Simulation summary

Crystal & Space group & Case & Theory & Remark & Result & observed \\
\hline
RhK$_{4}$O$_{5}$ & I4, no. 79 & - & DD-PBE0 & - & calculated widest gap near the Fermi level 2.821 eV; calculated gap between filled and empty levels 2.821 eV; largest spin moment on one atom 1.319 μB & - \\
ZnCaO$_{2}$ & Pnma, no. 62 & silver incorporated on the calcium sublattice (Ag$_{Ca}$), substituted fraction x = 1/8 & HSE06 & - & calculated widest gap near the Fermi level 1.579 eV; calculated gap between filled and empty levels 1.459 eV; net spin moment of the cell 1 μB; largest spin moment on one atom 0.428 μB & - \\
InAsS$_{3}$ & - & silicon incorporated on the arsenic sublattice (Si$_{As}$) in a sheet, substituted fraction x = 1/4 & r2SCAN & - & calculated widest gap near the Fermi level 0.711 eV; calculated gap between filled and empty levels 0.000 eV & - \\
Ga4P3Sb & P1 & Sn substituting for Sb, 1 in 4 & r2SCAN & - & calculated widest gap near the Fermi level 0.202 eV; calculated gap between filled and empty levels 0.000 eV & - \\
ZrHfO$_{4}$ & P$\bar{4}$m2, no. 115 & tantalum incorporated on the hafnium sublattice (Ta$_{Hf}$), +1.2% equibiaxial strain parallel to (001), Ta doping level 12.5% & LDA & - & calculated widest gap near the Fermi level 3.633 eV; calculated gap between filled and empty levels 0.000 eV & - \\
AlGa$_{6}$P$_{3}$As$_{4}$ & Cm, no. 8 & titanium incorporated on the gallium sublattice (Ti$_{Ga}$) (site 3 of 6), substituted fraction x = 1/18 & SCAN+rVV10 & doubtful: the run may have ended in a false, metastable or unconverged electronic or spin state & calculated widest gap near the Fermi level 0.495 eV; calculated gap between filled and empty levels 0.000 eV & - \\
V$_{2}$Mg$_{3}$O$_{8}$ & Cmce, no. 64 & titanium incorporated on the magnesium sublattice (Ti$_{Mg}$) (site 2 of 2), substituted fraction x = 1/6 & HSE06 & - & calculated widest gap near the Fermi level 2.258 eV; calculated gap between filled and empty levels 2.258 eV; net spin moment of the cell 2 μB; largest spin moment on one atom 0.755 μB & undoped V2Mg3O8 (Cmce): optical gap = 3.85 eV (fundamental absorption boundary, optical absorption) \\
Ag$_{3}$RbTe$_{2}$ & P$\bar{3}$m1, no. 164 & neutral rubidium vacancy (V$_{Rb}$), 36-atom simulation cell & HSE06 & - & calculated widest gap near the Fermi level 2.364 eV; calculated gap between filled and empty levels 0.000 eV & - \\